r2SCAN with independent particles and HSE06's gap run on rhombohedral As2 Au3 Pt9 Sb14 Y3 Zr9 (space group R3, no. 146) finished: polarization-dependent absorption edge shift = 0.01 eV, independent-particle electronic dielectric constant = 23.78, theoretical maximum solar cell efficiency for a film 30 nm thick = 21.2 %, abs. coeff. (589 nm) = 65.67 per μm
anisotropic Eliashberg theory in r2SCAN run on tetragonal C1 N1 Nb1 Zr1 (space group P4/mmm, no. 123), spin-orbit: if heavy finished: anisotropic Eliashberg T_c (r2SCAN, with any spin-orbit correction) = 16.3 K
Boltzmann equation in PET-MAD, on a structure that the potential relaxed and DFT didn't run on orthorhombic Ni1 O3 Pd2 (space group Cccm, no. 66), temperature: 300 finished: wave-like tunneling fraction of κ_L at 300 K from the Boltzmann transport equation with a machine learning potential = 0.65 %, 4ph share of the total scattering rate of heat-carrying phonons at 300 K (phonon BTE with an ML potential) = 8.1 %, MFP below which phonons contribute 50% of κ_lat at 300 K (ML potential, BTE) = 152.6 nm, κ_lat (a axis, 300 K, MLIP-BTE) = 59.70 W m⁻¹ K⁻¹, κ_lat along the b axis at 300 K from the phonon Boltzmann equation with a machine-learned potential = 48.92 W m⁻¹ K⁻¹, c-axis lattice thermal conductivity at 300 K from the Boltzmann transport equation with a machine-learned potential = 63.31 W m⁻¹ K⁻¹
r2SCAN meta-GGA run on trigonal C1 Os1 Sb2 Th4 (space group P-3m1, no. 164) finished: volume = 27.2 Å³ per atom